Calculated properties

PBEsol run on Ru₃CoNb₂Ti₂ in Fmmm finished: mean distance from Co to its 8 nearest neighbours = 2.664 Å